We ran r2SCAN on InS (space group Immm) and found that its formation energy from the elements is -0.70 eV atom⁻¹. As measured, InS (Pnnm) has a formation enthalpy of -33.6 kcal/mol (298 K, combustion calorimetry).
We ran r2SCAN+rVV10 on LaMn2ThTe8 (space group P4mm) and found that its formation energy from the elements is -0.97 eV atom⁻¹.
We ran r2SCAN on In$_2$Bi$_3$ (space group #220) and found that its formation energy from the elements is 0.17 eV atom⁻¹.
When CrRuB$_8$ (space group #43) is calculated with r2SCAN, the formation energy from the elements is -0.16 eV atom⁻¹.
We ran r2SCAN on Sr$_6$Ca$_2$MgTe$_9$ (space group #164) and found that its formation energy from the elements is -1.88 eV atom⁻¹.
We ran r2SCAN on Sn$_7$As$_6$Te (space group #148) and found that its formation energy from the elements is -0.05 eV atom⁻¹.
We ran HSE06+D3 on cyclodecasulfur (sulfur) (space group #15) and found that its formation energy from the elements is 0.03 eV atom⁻¹. When S (monoclinic, P21/c) is measured, the formation enthalpy is 0.3 kJ/mol (298 K).
We ran r2SCAN on Be$_3$Si$_4$CN$_6$ (space group #146) and found that its formation energy from the elements is -1.22 eV atom⁻¹.
When W2Si3As3S4 (space group P-6) is calculated with r2SCAN+rVV10, the formation energy from the elements is -0.50 eV atom⁻¹.
We ran r2SCAN+rVV10 on TlBiGe$_2$Te$_6$ (space group #146) and found that its formation energy from the elements is -0.14 eV atom⁻¹.
When BiMgZnAlTe$_2$ (space group #156) is calculated with r2SCAN+rVV10, the formation energy from the elements is -0.48 eV atom⁻¹.
When BaLaY3Si3O13 (space group P-3) is calculated with r2SCAN, the formation energy from the elements is -3.54 eV atom⁻¹.
When Zn₂Co₄MnZr (space group R3̄m) is calculated with r2SCAN, the formation energy from the elements is -0.09 eV atom⁻¹.
When HfTiSn2O6 (space group R3m) is calculated with r2SCAN, the formation energy from the elements is -2.56 eV atom⁻¹.
We ran r2SCAN+rVV10 on Rb$_{12}$Th$_6$Se$_{19}$ (space group #1) (treated as non-magnetic) and found that its formation energy from the elements is -1.76 eV atom⁻¹.
When tantalum borate (space group #88) is calculated with HSE06, the formation energy from the elements is -2.58 eV atom⁻¹.
We ran r2SCAN on Zr4ON3 (space group Pm-3m) and found that its formation energy from the elements is -2.08 eV atom⁻¹.
We ran r2SCAN on YIn$_4$GaN$_6$ (space group #26) and found that its formation energy from the elements is -0.44 eV atom⁻¹.
We ran r2SCAN+rVV10 on FeSbSe (space group #14) and found that its formation energy from the elements is -0.17 eV atom⁻¹.
When Y$_2$CuSi$_3$ (space group #187) is calculated with r2SCAN, the formation energy from the elements is -0.71 eV atom⁻¹.
We ran r2SCAN+rVV10 on SnGeTe$_2$ (space group #6) and found that its formation energy from the elements is -0.14 eV atom⁻¹.
We ran r2SCAN on Mg3N2 (space group R-3c) and found that its formation energy from the elements is -0.87 eV atom⁻¹. Experimentally, Mg3N2 (Ia-3) has a formation enthalpy of -460 kJ/mol, or -0.954 eV/atom (298 K).
We ran r2SCAN+U on Mg3MnO4 (space group Cmmm) and found that its formation energy from the elements is -2.76 eV atom⁻¹.
When palladium diarsenide (space group #15) is calculated with HSEsol, the formation energy from the elements is -0.44 eV atom⁻¹.